Calculated properties

amorphous InGaZnO4, In atom (neighbours O at 2.04, 2.09, 2.12 and 2.23 Å; nearest metal Ga at 2.95 Å; 2.37 Å from the defect) at an O vacancy (charge +1; the missing O was bonded to 1 In, 1 Ga and 1 Zn; nearest metals Ga at 1.7 Å, Zn at 2.1 Å, In at 2.4 Å, Zn at 3.0 Å and Ga at 3.5 Å)
functional: LAK on r2SCAN geometries
remark: a learned potential made the glass; this form is never the stable one in HSE06
spin-up minus spin-down s-electron count in the atomic PAW sphere: 0.004 electrons
p-projected spin density integrated over the atomic PAW sphere: 0.005 electrons
d contribution to the atomic spin moment inside the PAW sphere: 0.007 electrons